Simulation summary

We ran PBEsol on Hg3CdS4 (space group P-43m) and found that its volume per atom is 25.2 Å³ per atom.

When tetragonal KCo₂P₂ (potassium cobalt phosphide) (space group I4/mmm) is calculated with SevenNet-0 (machine-learned potential), the ΔEf is -0.63 eV atom⁻¹.